Computed values

r2SCAN meta-GGA gives the exchange of a solute Ni atom with a neighboring Mo vacancy in cubic Mo (space group #229) (jump distance 2.73 Å, fractional displacement (0.5, 0.5, 0.5)) (remark: not checked against measurements) a saddle-point energy relative to the initial state of 0.77 eV.